Crystal  Symmetry  System  Method  Remark  Result
gaseous ZnMe(OSiMe3)  -  name: methyl(trimethylsiloxo)zinc  B2GP-PLYP-D3(BJ)//ωB97X-D3(BJ)  not checked against measurements; the ion is at best metastable  electron affinity E(optimized neutral) − E(optimized anion) -0.10 eV; first VDE of the corresponding monoanion 1.06 eV
(100)-oriented Si0.5Ge0.5 in the 2×1 dimer reconstruction with one chemisorbed H at every dimer atom  -  C atom (bonded to 2 N, and to Si of the surface) of intact adsorbed 1,3-dimethylimidazol-2-ylidene, coverage 0.82 per nm²  r²SCAN ΔSCF on r²SCAN+rVV10 geometries  not checked against measurements; one random arrangement of the alloy; at best metastable, as a reacted form is lower; a bond of the surface opens  initial-state part of the C 1s shift (relative to C bonded to 2 N in gaseous IMe) 3.79 eV
SiBr4 + N2H4 → SiBr3NHNH2 + HBr protolysis transition state in the gas phase  -  singlet path  ωB97X-D3(BJ)  -  Si···Br separation in the bond undergoing cleavage 3.19 Å; Si–Br Mayer BO (bond being broken) 0.23; H···N separation in the bond undergoing cleavage 1.08 Å; H–N Mayer BO (bond being broken) 0.75; r(Si–N) for the bond being formed 1.84 Å; MBO(Si···N) for the bond being formed 1.01
free-standing (001) slab of polar orthorhombic (Pca21) Hf0.5Zr0.5O2 with 2 cation layers  -  polar axis c, Hf and Zr in alternate planes, with 1 × (F⁻ added on the positive face and O replaced by F on the negative face) per 26 Å² cell  r²SCAN+rVV10  not checked against measurements; it may have no barrier to the lower form; only metastable  tensile (+) or compressive (−) surface stress along the cell's 5.04 Å axis 0.11 N/m; surface stress ⊥ 5.04 Å cell edge (+ tensile, − compressive) -1.11 N/m; magnitude of the surface shear stress along the 5.04 Å cell edge 0.49 N/m
ruthenium aluminide  Pm-3m, no. 221  (3 3 -1) facet, unreconstructed, vicinal to (110), second lowest-energy edge termination in PBEsol at midway chemical potentials, whose least coordinated atom is Ru with 7 neighbours, with 0.5 fewer Al atoms per period than the crystal and its terraces would have  DFT-PBEsol  not checked against measurements  work function 4.81 eV
CuAl2(001) (θ phase, Al termination) with Ge on one top-plane Al site  -  -  r²SCAN+rVV10 on rescaled rev-vdW-DF2 geometries  the same calculation in rev-vdW-DF2 missed its lab check on pure metals  E_sub (Ge replacing Al, solid Ge and Al as references) 0.12 eV
gaseous NiC6H5O, the monomer of Ni2(C5H5)2(CO)2  -  from the crystal with space group P-1, 4 formula units per primitive cell, an ordered model of a disordered crystal  rev-vdW-DF2  -  dipole moment magnitude 1.93 D
reaction SiHI2* → SiHI* + I* on Si-terminated ZrSi2(021) (axes c < a < b)  -  -  optB88-vdW//rev-vdW-DF2  not checked against measurements  energy change of the surface reaction, each species adsorbed on its own -0.81 eV
hydroxylated monoclinic HfO2 (001) surface with 7.6 bridging OH/nm², after uptake of 7.6 HCl/nm²  -  reaction HCl(g) → HCl(surface, split or whole), 1.05 nm² cell  HSE06//r²SCAN+rVV10  not checked against measurements  mean reaction energy between zero coverage and this coverage -0.71 eV; mean energy change of the reaction on going from 5.7 nm⁻² to this coverage -0.17 eV
neutral Ne atom interacting with a neutral Nb atom in vacuum  -  lowest electronic state found, spin-unrestricted  scalar-relativistic Hartree-Fock  unlike r2SCAN's  net number of unpaired electrons at 1.2 Å 3
cubic BAs  F-43m  Cu on B's site, charge -2, no free-carrier scattering, 1e20 defects/cm³  PBEsol (partly with r²SCAN force constants) + T-matrix and Boltzmann transport  the same calculation in r2SCAN missed its lab check on dopants that give free carriers  mean phonon-defect scattering rate at 1.5 THz (mass perturbation only) 0.14 ns⁻¹; mean phonon-defect scattering rate at 2 THz (mass perturbation only) 0.51 ns⁻¹; mean phonon-defect scattering rate at 3 THz (mass perturbation only) 4.6 ns⁻¹; mean phonon-defect scattering rate at 4 THz (mass perturbation only) 31 ns⁻¹; mean phonon-defect scattering rate at 6 THz (mass perturbation only) 16 ns⁻¹; mean phonon-defect scattering rate at 8 THz (mass perturbation only) 8.1 ns⁻¹
Si4O5N2/Si(001)  -  Si atom (bonded to 1 F at 1.64 Å and 3 Si at 2.32 to 2.37 Å; bonded to the added F; 1.0 Å into the Si from the interface) at a Si dangling bond (backed by three Si, a centre of the Pb family) with added F (charge 0; 0.9 Å into the Si from the interface) in a stack  r²SCAN ΔSCF on HSE06 geometries  atoms' shifts narrowly missed their lab check; one small model of the interface; the frozen core made Si's shifts 12% too large in test molecules  Si 2p binding energy minus its mean over interior atoms of the silicon without the defect 1.03 eV
gas-phase reaction Al(CH3CH(CH3)O)(C2H5)2 → AlH(CH3CH(CH3)O)(C2H5) + C2H4  -  -  transition-state theory on CCSD(T)//PBE0-D3(BJ) with Lindemann falloff  the same calculation in ωB97M-V missed its lab check on main-group rates  log10 of the rate constant in s⁻¹ at 300 °C in 100 Pa of N2 -1.7
fluorine-passivated Si(100)-2×1 surface with one fluorine atom on each dimer atom  -  etch step F2(g) → F (on a further Si) + F (on the site's neighbour Si and the site's own Sn), with the surface's Si-Sn (the named bond) parted (the first reaction of F2 near the Sn-Si back bond of (*Si)2SnF2; once the site has reacted with 1 F2; Sn in place of the reacting Si atom), 1.18 nm² cell  rev-vdW-DF2//r²SCAN+rVV10  r2SCAN+rVV10 missed its lab check on barriers; another bond may react more easily; the saddle may be that of another motion  E_a (from the adsorbed state) 0.03 eV; E(TS) − E(separated reactants) -0.09 eV; E_a,rev 5.56 eV; overall energy barrier (largest rise from any state to a later one) 0.03 eV
platinum silicide  Pnma, no. 62  (101) facet, outer planes as cut: Si/Si/Si/Pt at depths of 0.0/0.8/1.5/1.6 Å, axes: 5.7 × 3.6 × 6.0 Å  optB88-vdW//rev-vdW-DF2  not checked against measurements  E_surf (at mid-range chemical potentials) 1.57 J m⁻²
amorphous In-Ga oxide (In:Ga = 1:1)  -  Ga atom (with a share of the trapped electrons; neighbours O at 1.90, 1.90, 2.02 and 2.18 Å; nearest metal In at 2.65 Å; 1.71 Å from the defect) at an O vacancy holding one H (charge -1; as H on metal; the missing O was bonded to 1 In and 2 Ga; nearest metals In at 1.5 Å, Ga at 1.7 Å, Ga at 2.7 Å, Ga at 3.5 Å and In at 3.7 Å)  DFT (r2SCAN)  such values missed their lab check; a learned potential made the glass; metals trap two of the electrons, and in HSE06 such forms are almost never as stable as charge +1  ⁷¹Ga C_Q 12.2 MHz; electric field gradient asymmetry parameter 0.40
Ta on Zr's site beside an adatom of H in free-standing monolayer 1T-ZrS2  -  -  hybrid DFT (HSE06)  -  lowest-energy charge state for a mid-gap Fermi level 2 e; most positive stable charge state 2 e; minimum stable defect charge q_min 0.00 e
gas-phase reaction YCl → Y + Cl  -  -  a collision-limit estimate on r²SCAN-D4//PBE0-D3(BJ)  not checked against measurements  log10 k_∞ (s⁻¹), upper bound, 200 °C -41.0; log10 k_∞ (s⁻¹), upper bound, 300 °C -31.2; log10 k_∞ (s⁻¹), upper bound, 400 °C -24.3
C  Fd-3m  O on C's site, neutral, 2 unpaired electrons, 1e20 defects/cm³  r²SCAN + T-matrix and Boltzmann transport  this method missed its lab check; leaves out scattering by the defect's spin or reorientation  mean phonon relaxation rate due to defect scattering at 4 THz 0.28 ns⁻¹; mean phonon relaxation rate due to defect scattering at 6 THz 1.7 ns⁻¹; mean phonon relaxation rate due to defect scattering at 8 THz 6.9 ns⁻¹; mean phonon relaxation rate due to defect scattering at 12 THz 130 ns⁻¹; mean phonon relaxation rate due to defect scattering at 16 THz 150 ns⁻¹; mean phonon relaxation rate due to defect scattering at 24 THz 110 ns⁻¹
clean Mo(110)  -  Cl atom (in Cl3Mo; bonded to Mo, and to 3 Mo of the surface) of the adsorbed product of the step MoCl4* → MoCl3* + Cl* (earlier: MoCl5 dissociates at its bond to Cl), coverage 0.89 per nm²  RPBE ΔSCF on r²SCAN+rVV10 geometries  not checked against measurements; the product may have lower forms  Cl 2p3/2 core-electron binding energy shift (ΔCEBE) relative to Cl bound to H in an isolated HCl molecule once the adsorbate-free substrate's work function is added -3.37 eV
clean monoclinic ZrO2(-111) surface  -  O atom (bonded to C, and to Zr of the surface) of intact adsorbed acetic acid, coverage 0.75 per nm²  r²SCAN ΔSCF on r²SCAN+rVV10 geometries  its lab check passed, but had no case like this; at best metastable, as a reacted form is lower  O 1s BE (vs. E_vac of the adsorbate-free surface, one-point calibration to experiment) 536.33 eV; O 1s CLS relative to the substrate component 1.18 eV; initial-state part of BE(O 1s) − BE(substrate O 1s) 0.09 eV; O 1s core-level shift from the substrate line (final-state part only) 1.09 eV
hafnium monosilicide  Pnma, no. 62  0.2 at.% excess Si  RPBE + transition-state theory with r²SCAN vibrations  the same calculation in r2SCAN missed its lab check on diffusion in compounds; a lower path may exist  -d ln D/d(1/k_BT) at 300 °C, D being the net-transport (not tracer) diffusivity of Si along a 3.95 eV; log₁₀ of the a-axis Si diffusivity for net mass transport (not the tracer diffusivity) in cm²/s at 100 °C -54.8; log₁₀ of the a-axis Si diffusivity for net mass transport (not the tracer diffusivity) in cm²/s at 300 °C -36.2; log₁₀ of the a-axis Si diffusivity for net mass transport (not the tracer diffusivity) in cm²/s at 400 °C -31.1
neutral P atom interacting with a neutral Cs atom in vacuum  -  lowest electronic state found, classical scattering by the repulsive part of the potential, by centre-of-mass energy  scalar-relativistic CCSD(T)  not checked against measurements  momentum transfer cross-section σ_mt at a collision energy of 100 eV 4.76 Å²; momentum transfer cross-section σ_mt at a collision energy of 300 eV 2.76 Å²; momentum transfer cross-section σ_mt at a collision energy of 1000 eV 1.35 Å²
Si30C10O55H30 model of organosilicate glass (SiCOH) with a methyl-to-silicon ratio of 1:3  -  reaction Si-O + H2 → Si-H + H-O of one molecule with one Si-O bond, at one 1.6 Å bond picked as typical, with the attacked Si bonded to 4 O, and the leaving O to 2 Si at an angle of 164° to the bond  rev-vdW-DF2 on r²SCAN+rVV10 geometries  not checked against measurements; the glass is a bond-switching model  energy of the molecular precursor state relative to the gas-phase molecule plus the empty glass -0.04 eV